r2SCAN0 gives Ga₂Al₂BAs₅ (space group R3m) a computed direct gap Eg,dir of 1.713 eV.

GGA-PBEsol gives Al2CuAgO4 (space group P-6m2) an electron effective mass of 0.70 mₑ.